Computed values

With r²SCAN with HSE06 band edges, we obtain for an As-on-O substitution in alpha-aluminium oxide (at the chemical-potential limit giving the lowest formation energy, Δμ(As) = 0 eV, Δμ(O) = -4.68 eV (elemental references)) (remark: an unsure finite-size correction; not checked against measurements) an E_form at the VBM (q = +5) of -8.20 eV, an E_form at the VBM (q = +4) of -5.00 eV and an E_form at the VBM (q = +3) of -2.80 eV.

Calculations on interstitial Pt in ZrO2 in Pca21 (in the growth that favours it most, with chemical potentials relative to the elements of 0 eV for Pt) with r²SCAN with HSE06 band edges (remark: a lower state may be missing; not checked against measurements) yield an E_form at the VBM (q = +3) of -1.07 eV, an E_form at the VBM (q = +2) of 0.36 eV, an E_form at the VBM (q = +1) of 3.47 eV, an E_form at the VBM (q = 0) of 6.21 eV, an E_form at the VBM (q = -1) of 10.39 eV and an E_form at the VBM (q = -3) of 18.55 eV.